Simulation summary

Zn3Mg2O5 (C2/m) / PBE / lattice constant a 9.613 Å / lattice constant b 4.296 Å / lattice constant c 6.799 Å / density 5.413 g/cm³ / mean distance to the nearest neighbour 2.127 Å / β of the conventional cell 134.8 °
NiPtGe2 (Pmn2_1) / PBEsol / lattice constant a 3.598 Å / lattice constant b 5.510 Å / lattice constant c 5.960 Å / density 11.22 g/cm³ / mean distance to the nearest neighbour 2.418 Å / shortest distance from Pt to its first shell of neighbours 2.409 Å